First-principles data

Within mTASK, zircon-type TmVO4(100) surface (t_film = 7.1 Å) is found to have a net spin moment of 0.33 μB per atom.
Within DFT (PBEsol), orthorhombic Eu2Cu3AuGe4 in C222 is found to have a near-Fermi-level density of states (DOS, window half-width ≈ 0.4 eV) of 1.567 states/eV per atom, a spin polarization ratio near the Fermi energy of 80.17 %, a largest on-site spin moment of 6.460 Bohr magnetons and a mixing energy relative to EuCu2Ge2 and EuAu2Ge2 in the I4/mmm structure of 0.710 meV per atom.
Na substituting for Zn in ilmenite-type ZnSnO3 in R-3 (1 in 8) was studied in r2SCAN meta-GGA, where its a equals 5.316 Å, its lattice parameter c equals 14.11 Å, its mean distance between the dopant and its 6 nearest neighbours equals 2.277 Å and its ΔV/V (per-atom volumes) equals 0.979 %.
A neutral Ge vacancy in tetragonal SrPt4Ge2 in P4_2/mnm (pure-element reservoirs, 28-atom supercell) was studied in PET-OMat-S (machine-learned potential), where its defect formation enthalpy ΔH_f equals 1.83 eV.
A neutral Ba vacancy in trigonal BaMnPtO6 in P312 (54-atom supercell) was studied in HISS (remark: doubtful), where its computed widest band gap in the vicinity of the Fermi level equals 0.960 eV, its net magnetic moment of the simulation cell (spin only) equals 4 Bohr magnetons and its largest on-site spin moment equals 2.714 Bohr magnetons.
Within DFT-LDA, orthorhombic CdZn2Te3 in Imm2 is found to have a hole effective mass (harmonic mean over directions) of 0.149 m0.
tetragonal ordered Ba0.5Ca1.5Ag2SeTeF2 in I4mm was studied in SevenNet-l3i5 (machine-learned potential), where its formation energy equals -1.96 eV per atom.
Within DFT-LDA, an atomically thin sheet of monoclinic PoHgSe2 in C2/m (thickness of 4 layers) is found to have a computed minimum direct band gap of 0.509 eV.
The (110) surface of VCrFe2 in F-43m (4.0 Å film) was studied in r2SCAN+SOC (remark: doubtful), where its net spin moment equals 0.91 μB per atom.
Within r2SCAN+D3(BJ)-ATM, orthorhombic ordered Hf1.5Zr0.5O in Imma is found to have a near-Fermi-level density of states (DOS, window half-width ≈ 0.4 eV) of 0.443 states/eV per atom.
tetragonal PbTiO3 in P4mm was studied in DD-RSH-CAM, where its computed widest band gap in the vicinity of the Fermi level equals 3.822 eV and its computed E_LUMO − E_HOMO equals 3.822 eV.
Within PET-OMat-S (machine-learned potential), a neutral As vacancy (site 5 of 8) in In5Ga3As8 in Pm (32-atom cell, from the pure elements) is found to have a defect formation enthalpy ΔH_f of 2.22 eV.